Calculated properties

DFT (r2SCAN) gives neutral interstitial Xe (Xe(i)) in monoclinic NaHgSe (space group #12) (pure-element reservoirs, 24-atom supercell) (remark: doubtful: the cell, or its vacuum, may be too small for this result) an E_f of 1.45 eV.